When EuGeN₂ [I-42d] is calculated with r2SCAN, the hole effective mass in the ab plane is 22 m_0 and the mh* along c is 25 m_0. We ran r2SCAN on Li₂NpS₄Y [P2/m] and found that its effective hole mass 12° away from the [10−1] direction is 1.9 m_0, its effective hole mass 14° away from the [101] direction is 5.7 m_0 and its b-axis hole effective mass is 9.0 m_0. When BiCsF₆Zn [P-31c] is calculated with r2SCAN, the hole effective mass in the ab plane is 6.0 m_0. When BrClCsIn [R3m] is calculated with r²SCAN+rVV10, the hole effective mass in the ab plane is 4.8 m_0.